DFT results

amorphous-phase As₂Se₃, reaction Se-Se + H2O → Se-OH + H-Se of one molecule with one Se-Se bond, at one 2.31 Å bond picked as typical, with the attacked Se bonded to 1 Se and 1 As, and the leaving Se to 1 Se and 1 As at an angle of 103° to the bond, before the molecule comes / r2SCAN+rVV10 (remark: a learned potential made the glass) / Bader charge of the attacked Se -0.18 e / Bader charge of the leaving Se -0.14 e
bixbyite diindium trioxide [Ia-3, cubic], selenium on the oxygen site (SeO), +4 charge state, Se relaxes to an interstitial-like position next to the vacated site / r2SCAN / distance from Se to O (the 2 nearest O among the neighbors of Se and of its starting site) 1.78 Å / stretching force constant between Se and O (the 2 nearest O among the neighbors of Se and of its starting site) 18.8 eV/Å² / distance from Se to In (the nearest In among the neighbors of Se and of its starting site) 2.66 Å / stretching force constant between Se and In (the nearest In among the neighbors of Se and of its starting site) 5.7 eV/Å² / distance from Se to In (the 2nd nearest In among the neighbors of Se and of its starting site) 3.04 Å / stretching force constant between Se and In (the 2nd nearest In among the neighbors of Se and of its starting site) 1.8 eV/Å²
reaction Ru(hfac)2(CO)2(g) + Al(CH3)3(g) → Ru(s) + Al(hfac)(CH3)2(g) + Hhfac(g) + 1/2 C2H4(g) + 2 CO(g), Hhfac: hexafluoroacetylacetone (enol), hfac: hexafluoroacetylacetonate / r2SCAN+rVV10//rev-vdW-DF2 (remark: this method missed its lab check, putting depositions too far uphill) / electronic reaction energy 0.77 eV / reaction free energy with each gas at 1 bar (200 °C) -1.26 eV / reaction free energy with each gas at 1 bar (300 °C) -1.65 eV / reaction free energy with each gas at 1 bar (400 °C) -2.04 eV
amorphous mixed oxide of indium, gallium and zinc in the atomic proportions 5:1:6, Zn atom (with a share of the trapped electrons; neighbours O at 1.98, 2.00 and 2.00 Å; nearest metal Zn at 2.58 Å; 1.64 Å from the defect) at an O vacancy (charge 0; the missing O was bonded to 4 Zn; nearest metals Zn at 1.6 Å, Zn at 1.6 Å, Zn at 1.7 Å, Zn at 2.1 Å and Ga at 3.5 Å) / HSE06 on r2SCAN geometries (remark: such values missed their lab check; a learned potential made the glass; the sign means little, as η is near 1) / quadrupole coupling C_Q of ⁶⁷Zn -13.2 MHz / field-gradient asymmetry η 0.99
N dopant at the O site of amorphous In-Zn-O with cation ratio In:Zn = 5:1, in place of an O atom that had three In nearest neighbors at 2.04, 2.07 and 2.11 Å / HISS (remark: a learned potential made the glass; not checked against measurements, and a related check on crystals missed; one site in one model; includes a lasting rearrangement of the glass) / transition level below conduction band (+1/-1) 0.18 eV
Ir(C2H4)2(acac) adsorbed on Ir(111) precovered with 2.5 acac per nm², 1.61 nm² cell, acac: acetylacetonate / RPBE//rev-vdW-DF2 (remark: the same calculation in rev-vdW-DF2 missed its lab check on clean surfaces) / adsorption energy (negative if bound) 0.53 eV
amorphous indium zinc oxide with an atomic In:Zn ratio of 1:5, Zn atom (bonded to 4 O; 2.40 Å from the defect) at interstitial H (charge -1; as a hydroxyl; nearest metals Zn at 2.4 Å, Zn at 2.4 Å, Zn at 2.5 Å, Zn at 2.6 Å and Zn at 2.6 Å) / r2SCAN (remark: such values missed their lab check; a learned potential made the glass; it may ionize in a larger cell; metals trap two of the electrons, and in HSE06 such forms are almost never as stable as charge +1; includes a lasting rearrangement of the glass) / quadrupole coupling C_Q of ⁶⁷Zn 13.2 MHz / field-gradient asymmetry η 0.57
bare (100)-oriented copper surface, Br atom (bonded to 4 Cu of the surface) of reacted HBr (split into Br (on Cu) and H (on Cu)), surface coverage 0.99 nm⁻² / r2SCAN ΔSCF on r2SCAN+rVV10 geometries (remark: not checked against measurements; other products may be lower) / core-level Br 3d5/2 binding-energy shift (relative to Br bonded to H in gaseous HBr, after adding the adsorbate-free surface's work function) -3.61 eV / initial-state part of the Br 3d5/2 shift (relative to Br bonded to H in gaseous HBr, after adding the adsorbate-free surface's work function) 0.38 eV / final-state (screening) part of the Br 3d5/2 shift (relative to Br bonded to H in gaseous HBr, after adding the adsorbate-free surface's work function) -3.99 eV
aqueous conversion of [Mn(C2H8N2)(OH)(H2O)2]⁺ (distorted trigonal bipyramidal, sextet, ligand bound by 2 amine N) to [Mn(C2H8N2)(OH)(H2O)]⁺ (tetrahedral, sextet, ligand bound by 2 amine N), balanced by liquid water; ligand, in any protonation state: ethylenediamine / r2SCAN-D4/SMD//B3LYP-D4 with no outer waters (remark: not checked against measurements) / standard Gibbs energy change at 25 °C 8.0 kJ/mol
bare (10-10) face of GaN, C atom (bonded to O and Co, and to N of the surface) of intact adsorbed CoCp(CO)2, surface coverage 1.01 nm⁻² / r2SCAN on r2SCAN+rVV10 geometries / Bader charge of C (ground state) 1.19 e
β-carborundum, sulfur on the carbon site (SC), 1 × 10²⁰ cm⁻³ defects in the +1 charge state, 1 unpaired electron each, excluding scattering by free carriers / HSE06 (partly with r2SCAN force constants) + T-matrix and Boltzmann transport (remark: the same calculation in r2SCAN missed its lab check on dopants that give free carriers; the defect's scattering is probably a little low; leaves out scattering by the defect's spin or reorientation; may not be converged in the phonon mesh) / reduction of the lattice thermal conductivity at 300 K 42 % / added thermal resistivity at 300 K 1.3 m K/kW
bare Ta(110), ordered monolayer of the phosphonic acid C2H7O3P (R-PO(OH)2 → RPO3H* + ½ H2, R = ethyl), 3.72 molecules per nm², 2 per cell / optB88-vdW on rev-vdW-DF2 geometries (remark: not checked against measurements) / reaction energy per molecule (from the uncoated surface and the gas, negative if favourable) -3.28 eV
(010)-oriented YF₃ surface, ligand transfer F* + Si(CH3)4 → CH3* + SiF(CH3)3, which hands CH3 to a top Y atom (originally bonded to 8 F), in-plane supercell area: 1.66 nm2 / RPBE//r2SCAN+rVV10 (remark: r2SCAN+rVV10 missed its lab check on barriers) / activation barrier (from the adsorbed state) 2.66 eV / transition-state energy (relative to the separated reactants) 3.12 eV / reverse barrier (from the adsorbed products) 1.43 eV / overall barrier (largest rise from any state to a later one, desorption included) 3.12 eV
gallium monoarsenide, gold on the gallium site (AuGa), charge -2, atom: As with 3 Ga at 2.41 Å and 1 Au at 2.48 Å, 2.5 Å from the defect / r2SCAN / Bader charge of As (ground state) -0.48 e / change in the Bader charge of As (from the perfect crystal) 0.19 e
ZnInGaO4 [R3m], Be on Ga's site, ordered model, charge +1, no free-carrier scattering, 1e20 defects/cm³, averaged over directions / HSE06 (partly with r2SCAN force constants) + T-matrix and Boltzmann transport (remark: the same calculation in r2SCAN missed its lab check on dopants that give free carriers; the defect's scattering is probably a little low; the real, disordered material conducts heat much less well) / lattice thermal conductivity at 300 K (free paths limited by boundaries to 20 nm) 4.75 W/(m K) / lattice thermal conductivity at 300 K (free paths limited by boundaries to 100 nm) 7.68 W/(m K) / lattice thermal conductivity at 300 K (free paths limited by boundaries to 1000 nm) 12.5 W/(m K)
Si₄O₅N₂ on a Si(001) substrate, Si dangling bond (backed by three Si, a centre of the Pb family) near the interface, 0.9 Å into the Si from interface 1, total charge -1, reaction: Si-H → bare Si + H in a nearby bond / HISS (remark: one path at one site in one model; an end point may not be fully relaxed; the path dips below its end; the products have a lower arrangement; the same calculation in HSE06 missed its lab check) / energy of the final state relative to the neutral passivated site alone and an electron at the conduction edge of Si 2.61 eV